Calculated properties

With MACE-MPA-0+D3(BJ) (machine-learned potential), we obtain for a CdZnO₂(010) slab (space group Cm) (8.5 Å film) a surface energy of 0.99 J/m^2. Calculations on a two-dimensional crystal of WMo₂S₆ (space group Cm) (1 layer) with PBE+D3(BJ) yield a calculated minimum direct energy gap of 1.717 eV. With PET-OMAD-S (machine-learned potential), we obtain for a HgLiTe(100) slab (space group Pnma) (7.8 Å film) (remark: doubtful: the cells may differ in a second way, such as a distortion that only some of them made, so their differences needn't come from the stated change) a surface energy of 0.37 J/m^2. Calculations on La substituting for Ca in CaAuAs (space group P63/mmc) (12.5% La) with DFT-r2SCAN yield a lattice parameter a of 4.427 Å, a lattice parameter c of 8.011 Å, an average distance from the dopant site to its 12 nearest neighbors of 3.258 Å and a ΔV/V (per-atom volumes) of 1.011 %.